Computed values

Within r2SCAN, Zr6Zn5In [Immm, #71] is found to have a N_4d(EF) of Zr in states/(eV·Zr atom) of 0.87, a N_3d(EF) of Zn in states/(eV·Zn atom) of 0.011, a N_5s(EF) of In in states/(eV·In atom) of 0.018 and a N_5p(EF) of In in states/(eV·In atom) of 0.17.
Within HSE06, Na2Bi(AsO4)(CO3) [P2_1/m, #11] is found to have a calculated bandgap energy of 4.87 eV.
Within r2SCAN, Hf3NiAl3Si2 [P-62m, #189] is found to have a density of states at the Fermi level with spin-orbit coupling of 0.51 per eV per atom and a cohesion energy calculated with SO coupling of 5.41 eV/atom.
Within r2SCAN shifted to the HSE06 gap, Na3Al2As3 [Cmcm, #63] is found to have a refractive index for 589 nm light polarised parallel to the a-axis of 3.12, a refractive index at 589 nm for light polarized along b of 2.94 and an index of refraction along c at a wavelength of 589 nm of 3.31.
Ca2PaRh2 [C2/c] was studied in r2SCAN, where its N_3d(EF) of Ca in states/(eV·Ca atom) equals 0.42, its N_6d(EF) of Pa in states/(eV·Pa atom) equals 0.98, its N_5f(EF) of Pa in states/(eV·Pa atom) equals 0.57 and its N_4d(EF) of Rh in states/(eV·Rh atom) equals 0.17.
Within r2SCAN, Na2Mn2Se3 [C2/c, #15] is found to have a TCW of -831 K.
Within r2SCAN+U, FePdPt2O6 [Cmmm, #65] is found to have a CBM effective mass of 2.60 m_e.
Ta6Nb3Pt [P2_1/m, #11] was studied in r2SCAN, where its g(EF) equals 0.91 per eV per atom.
Within r2SCAN, Mg6AuZn2 [P-3m1, #164] is found to have a density of states at the Fermi level with spin-orbit coupling of 0.28 per eV per atom.
ZnGa5Al4 [I4, #79] was studied in r2SCAN, where its shortest Zn–Ga distance equals 2.53 angstrom, its shortest Zn–Al distance equals 2.63 angstrom and its shortest Ga–Al distance equals 2.65 angstrom.
Within r2SCAN, Sc2PtAl [P4/mmm] is found to have a N_3d(EF) of Sc in states/(eV·Sc atom) of 0.37, a N_5d(EF) of Pt in states/(eV·Pt atom) of 0.20 and a N_3p(EF) of Al in states/(eV·Al atom) of 0.17.
Within r2SCAN, Y2CuAu [P21/m] is found to have an abs. cross section per particle volume (small sphere in water, 400–700 nm) of 30 μm²/μm³ and an abs. cross section per particle volume (small sphere in water, 700–1350 nm) of 5.4 μm²/μm³.
YMg11Al [C2/m, #12] was studied in r2SCAN, where its unscreened plasma frequency equals 4.31 eV, its root mean square (RMS) electron velocity on the Fermi surface equals 6.80 ×10⁵ m/s, its ρλ equals 19.4 ×10⁻¹⁶ Ω m², its ωp,min equals 3.82 eV, its largest intraband plasma frequency equals 5.13 eV and its ρλ product along the best axis equals 14.4 ×10⁻¹⁶ Ω m².
Within r2SCAN+U, AgScCr2O7 [C2, #5] is found to have a shortest Cr–O distance of 1.66 angstrom, a shortest Sc–O distance of 2.09 angstrom and a shortest Ag–O distance of 2.30 angstrom.
Within r2SCAN, Ca3PdCu8 [R3m, #160] is found to have an interband contribution to ε2 at 3 eV of 7.5 and an interband contribution to ε2 at 5 eV of 5.1.
Within r2SCAN, Ni2Pt2Cu [Immm, #71] is found to have a V/N of 12.8 Å³/atom.
Within r2SCAN, Ta4Nb3Sn [P4/mmm, #123] is found to have an interband contribution to ε2 at 0.5 eV of 67, an interband contribution to ε2 at 0.75 eV of 48, an interband contribution to ε2 at 1 eV of 41, an interband contribution to ε2 at 1.25 eV of 41, an interband contribution to ε2 at 1.5 eV of 36 and an interband contribution to ε2 at 2 eV of 23.
Within r2SCAN, Ca2MgIn2 [P4/mbm] is found to have an abs. cross section per particle volume (small sphere in water, 400–700 nm) of 30 μm²/μm³ and an abs. cross section per particle volume (small sphere in water, 700–1350 nm) of 5.6 μm²/μm³.
CrMnCo2 [P4/mmm] was studied in r2SCAN, where its net spin moment equals 1.76 μB per atom.
Y3Te2S [I4/mmm, #139] was studied in r2SCAN+rVV10, where its interband contribution to ε2 at 0.5 eV equals 33, its interband contribution to ε2 at 0.75 eV equals 25, its interband contribution to ε2 at 1 eV equals 15, its interband contribution to ε2 at 1.25 eV equals 15, its interband contribution to ε2 at 1.5 eV equals 13 and its interband contribution to ε2 at 2 eV equals 6.1.
RhPt14Sb [Cmmm, #65] was studied in r2SCAN, where its width of the hyperbolic region equals 0.00 eV and its average interband dielectric loss factor ε″ over the 800–2500 nm band equals 55.
Within r2SCAN, K3EuSi2O7 [P6_3/mmc, #194] is found to have a CBM effective mass of 11.00 m_e.
Within r2SCAN, Zr2VAuN [P4/mmm, #123] is found to have a ΔEf of -1.04 eV/atom.
Within r2SCAN, NiPtAg2 [P4mm, #99] is found to have a ΔEf of 0.04 eV/atom.